Calculated properties

compound; symmetry; case; functional; near-Fermi-level density of states (DOS, window half-width ≈ 0.4 eV) [states/eV per atom]
Pd3AgCu2; P4/mmm; neutral Ag-on-Cu antisite, 24-atom cell; DFT (r2SCAN); 0.907